- lanthanum copper hydride LaCuH4 in P2_1/m: r2SCAN resistivity times mean free path along worst axis 269 ×10⁻¹⁶ Ω m²
- Sc4GePSe2 in P2/m: r2SCAN resistivity times mean free path along worst axis 25.5 ×10⁻¹⁶ Ω m²